Computed values

A neutral Ga-on-Al antisite in ordered Ga1.5Al0.5O3 (space group R3, no. 146) (40 atoms per supercell, pure elements as reference) was studied in PBE, where its defect formation energy equals 3.04 eV.
Within SevenNet-0 (machine-learned potential), a neutral W vacancy defect (site 3 of 3) in Nb1 Se8 W3 (space group Pmm2, no. 25) (24 atoms per supercell, pure elements as reference) (remark: doubtful: it includes the strain energy of another functional's geometry) is found to have a defect formation energy of 2.72 eV.
A neutral Y vacancy (next to 1 S and 2 Se) in Y4SeSTe4 (space group Imm2) (30-atom cell, from the pure elements) was studied in LDA, where its defect formation energy equals 4.38 eV.
Neutral interstitial P in ordered InP0.25As0.5Sb0.25 (space group Cmmm, no. 65) (32 atoms per supercell, pure elements as reference) was studied in r²SCAN (remark: doubtful: it includes the strain energy of another functional's geometry), where its defect formation energy equals 1.14 eV.
A neutral C vacancy defect (site 2 of 5) in C5 Si4 Ta1 (space group R3m, no. 160) (40 atoms per supercell, pure elements as reference) was studied in PBEsol, where its defect formation energy equals 0.89 eV.
Within MACE-MPA-0 (machine-learned potential), a neutral N vacancy defect (site 2 of 6) in Al1 Ga2 In3 N6 (space group P3m1, no. 156) (36 atoms per supercell, pure elements as reference) is found to have a defect formation energy of 0.54 eV.
A neutral Se vacancy defect (site 3 of 6) in ordered W0.75Mo0.25S0.5Se1.5 (space group P3m1, no. 156) (36 atoms per supercell, pure elements as reference) was studied in PBE (remark: doubtful: it includes the strain energy of another functional's geometry), where its defect formation energy equals 2.44 eV.
Within PET-OMat-S (machine-learned potential), a neutral Pt vacancy defect in Al3 Pt2 (space group P-3m1, no. 164) (30-atom host supercell, Al-rich regime) is found to have a defect formation energy of 0.57 eV.